crystal & symmetry & system & theory & remark & result \\
\hline
clean MgO(100) & - & C atom (in a molecule with no bond to the surface; bonded to 3 C and Ru; one of 2 alike) of intact adsorbed Ru(EtCp)2, surface coverage 0.71 nm⁻² & r²SCAN ΔSCF on r²SCAN+rVV10 geometries & its lab check passed, but had no case like this & C 1s binding energy (referenced to the vacuum level of the adsorbate-free surface, calibrated to one measured line) 289.31 eV \\
nickel monoaluminide & #221 & vacancy-mediated Bi diffusion, on the Al sublattice, in a pair with one Al vacancy & PBEsol on r²SCAN geometries & the same calculation in r2SCAN missed its lab check; an upper bound & activation energy of diffusion at a fixed vacancy concentration 1.52 eV \\
Si dangling bond (backed by three N) after F addition, near the Si$_3$N$_4$/GaN(1-100) interface & - & a-Si$_3$N$_4$ side of interface 1, d = 4.5 Å & DFT-r2SCAN & one site in one model; the site was built around H, so may be tight; a lower structure may be missing; not checked against measurements & binding energy of F referenced to interstitial F (4.7 Å into the amorphous Si$_3$N$_4$), Fermi energy at the VBM of GaN, positive = bound 2.28 eV; E$_b$,F (positive if bound) w.r.t. interstitial F 4.7 Å into amorphous Si$_3$N$_4$ at E$_F$ = GaN mid-gap 2.28 eV; F binding energy, E$_F$ at the bottom of the GaN conduction band, reference interstitial F 4.7 Å into amorphous Si$_3$N$_4$, positive when bound 2.28 eV \\
RhF$_6$* → RhF$_5$* + F* on Rh(111) precovered with 11.9 Al/nm² & - & periodic surface cell of 1.01 square nanometres & harmonic transition-state theory on rev-vdW-DF2 & this method missed its lab check on clean surfaces' barriers; the search may have missed a lower arrangement of the layer; may be too fast, as any rise to the separated fragments isn't counted; further bonds break past the saddle & log10 of the reactive sticking probability at 300 °C 0.0 \\
clean AlN(10-10) & - & C atom (bonded to H and 2 C, and to Al of the surface; one of 2 alike) of adsorbed HfCp(NMe2)3 (with a ligand detached from its metal), surface coverage 0.59 nm⁻² & r²SCAN ΔSCF on r²SCAN+rVV10 geometries & not checked against measurements; partly dissociated, with a bond stretched by over 18%; at best metastable, as a reacted form is lower & C 1s chemical shift ΔE$_b$ against C with H, 2 C and Hf neighbours in HfCp(NMe2)3 vapour -0.50 eV; initial-state part of the C 1s shift (relative to C bonded to H, 2 C and Hf in gaseous HfCp(NMe2)3) 0.71 eV; C 1s CLS, final-state (screening) term, relative to C bonded to H, 2 C and Hf in gaseous HfCp(NMe2)3 -1.21 eV \\
germanium & - & substitutional C dopant next to a substitutional S dopant, at the measured lattice, charge 0, atom: S with 3 Ge at 2.40 Å, part of the defect & DFT-r2SCAN & - & QTAIM atomic charge of S in the ground state -0.74 e \\
clean ZrN(100) surface & - & ordered monolayer of the amine C4H11N (R-NH2 → RNH2*, R = butyl), 3.82 molecules/nm², 2 per cell & rev-vdW-DF2 & not checked against measurements & per-molecule reaction energy ΔE$_r$ (from the uncoated surface and gaseous reactant, ΔE$_r$ < 0 favorable) -1.22 eV; area-normalised energy of reaction between the uncoated substrate and the vapour (negative when exothermic) -4.7 eV/nm²; bare-surface work function Φ$_0$ 2.73 eV \\
an O vacancy holding one H in amorphous In-Ti oxide (In:Ti = 5:1) & - & mean over sites, Fermi level at the conduction band minimum, against ½O2 and ½H2 & HSE06 (relaxed in HSE06) & a learned potential made the glass; not checked against measurements; single trapped electrons weren't searched, and may be lower in hybrids & energy of formation for charge state +1 3.06 eV \\